Computed values

PET-OMat-S (machine-learned potential) predicts that trigonal CrTiNbN3 (P3m1) (+1% (11-20) biaxial strain) has a strain energy per atom of 2.424 meV atom⁻¹ and an average in-plane normal stress (+ tensile, − compressive) of 3.955 GPa.
PBEsol gives cubic Cs2LiSbI6 (Fm-3m) (-0.75% (001) biaxial strain) a strain energy per atom of 0.466 meV atom⁻¹ and an average in-plane normal stress (+ tensile, − compressive) of -0.250 GPa.
SevenNet-0 (machine-learned potential) gives low-cristobalite gallium phosphate (ε_[010] = +0.8%, uniaxial) a strain energy per atom of 0.104 meV atom⁻¹ and a σ_uniaxial (tensile > 0) of 0.273 GPa.
PBEsol predicts that cubic VCoSi (F-43m) (+3% biaxial (001) strain at constant perpendicular cell length) has a strain energy per atom of 32.63 meV atom⁻¹ and an average in-plane normal stress (+ tensile, − compressive) of 12.65 GPa.
PET-OMAD-S (machine-learned potential) predicts that trigonal In2GaTe2Se (P3m1) (-1.5% (0001) biaxial strain) has a strain energy per atom of 2.506 meV atom⁻¹ and an average in-plane normal stress (+ tensile, − compressive) of -1.050 GPa.
PET-MAD-S 1.6 (machine-learned potential) gives MgGeN2 (P3m1) (+1% biaxial strain in the (0001) plane, other dimensions held) a strain energy per atom of 2.566 meV atom⁻¹ and an average in-plane normal stress (+ tensile, − compressive) of 3.362 GPa.
SevenNet-l3i5 (machine-learned potential) gives trigonal TiNb2CN2 (P3m1) (+2.4% axial strain along [11-20] at fixed cross-section) a strain energy per atom of 7.353 meV atom⁻¹ and a σ_uniaxial (tensile > 0) of 8.877 GPa.
PET-OMAD-S+D3(BJ) (machine-learned potential) predicts that monoclinic ordered Sc0.6Ga0.4N (C2/m) (-1.5% (100) biaxial strain) has a strain energy per atom of 6.482 meV atom⁻¹ and an average in-plane normal stress (+ tensile, − compressive) of -6.879 GPa.
PET-MAD-S 1.6 (machine-learned potential) gives trigonal LiNiO6Cl (P312) (+2% (11-20) biaxial strain) a strain energy per atom of 4.298 meV atom⁻¹ and an average in-plane normal stress (+ tensile, − compressive) of 3.484 GPa.
PET-OMat-S (machine-learned potential) predicts that fluorite-type titanium hydride (-2.25% (110) biaxial strain) has a strain energy per atom of 1.738 meV atom⁻¹ and an average in-plane normal stress (+ tensile, − compressive) of -2.127 GPa.
PBEsol predicts that trigonal NbSi7C8 (P3m1) (+1.5% (0001) biaxial strain) has a strain energy per atom of 8.034 meV atom⁻¹ and an average in-plane normal stress (+ tensile, − compressive) of 7.797 GPa.
PBEsol gives HgCd3S2Se2 (P3m1) (+3% biaxial strain in the (0001) plane) a strain energy per atom of 12.33 meV atom⁻¹ and an average in-plane normal stress (+ tensile, − compressive) of 2.531 GPa.
PBE predicts that willemite-II silicon nitride (+3% axial strain along [001] at fixed cross-section) has a strain energy per atom of 9.773 meV atom⁻¹ and a σ_uniaxial (tensile > 0) of 10.83 GPa.
rigid-ion Morse (force field) predicts that rhombohedral ordered Mg0.5Zn0.5O (R-3m) (-2.4% (0001) biaxial strain) has a strain energy per atom of 13.18 meV atom⁻¹ and an average in-plane normal stress (+ tensile, − compressive) of -9.860 GPa.
PBE gives rhombohedral Bi7Sb (R3m) (+2% axial strain along [0001] at fixed cross-section) a strain energy per atom of 1.267 meV atom⁻¹ and a σ_uniaxial (tensile > 0) of 0.553 GPa.
LDA gives Cs2PtI6 (Fm-3m) (+0.8% biaxial strain in the (111) plane) a strain energy per atom of 0.687 meV atom⁻¹ and an average in-plane normal stress (+ tensile, − compressive) of 0.378 GPa.